Simulation summary

## Zn4KP3 (R-3m)
GGA-PBEsol results
elastic constant C33: 80.41 GPa
elastic constant C44: 25.81 GPa
Poisson's ratio (Hill average): 0.243
longitudinal speed of sound in a polycrystal: 4.906 km/s
transverse speed of sound in a polycrystal: 2.858 km/s
elastic Debye temperature: 351.0 K

## ScPt2Cu (P4/mmm), on the lattice of ScPt2Hg
GGA-PBEsol results
density of states within about 0.2 eV of the Fermi level: 0.205 states/eV per atom
mean Fermi velocity: 5.306 10⁵ m/s

## Pt3Si4 (C2/m)
GGA-PBEsol results
lattice constant a: 6.645 Å
lattice constant b: 3.851 Å
lattice constant c: 8.949 Å
density: 10.45 g/cm³
mean distance to the nearest neighbour: 2.449 Å
β of the conventional cell: 104.6 °

## Pt3PdSi4 (P-1), under uniaxial strain of -3% in the [100] direction
HSE results
computed band gap: 0.00 eV

## W6Cu7 (R-3m)
N12 results
computed band gap: 0.00 eV

## OsPt4Ni3 (I4/mmm)
AM05 results
net moment: 0.23 μB per atom

## Li4BaP2 (Cmmm)
r2SCAN+D3(BJ) results
density of states within about 0.2 eV of the Fermi level: 0.072 states/eV per atom

## Co2TaMg (Fm-3m)
r²SCAN results
density of states within about 0.2 eV of the Fermi level: 0.347 states/eV per atom
mean Fermi velocity: 4.440 10⁵ m/s
spin polarisation near the Fermi level: 91.16 %
shear modulus (Hill average): 97.51 GPa
Young's modulus (Hill average): 246.2 GPa
elastic constant C11: 280.7 GPa